Simulation summary

PBEsol gives La substituting for Sr (10-fold site) in Sr3AlO4F [I4/mcm] (1 in 12) a ΔE_sub of 1.70 eV.

rev-vdW-DF2 gives tetragonal CaRuRhC2(100) [I-4m2] (14.8 Å slab) (remark: doubtful: it includes the strain energy of another functional's geometry) a surface energy per unit area of 1.68 J/m².

r2SCAN gives the (100) surface of Mg2ZnN2 [I4/mmm] (6.3 Å film) a WF of 3.38 eV.

PBEsol predicts that Nb at the Ta position (Nb(Ta)) in tetragonal TaNi6Ga [P4/mmm] (1 of 4 replaced) (remark: doubtful: the average over energy may be far from the value at the Fermi level itself, and can even change the other way) has an electronic density of states near the Fermi level (within about 0.4 eV) of 0.437 states/eV per atom.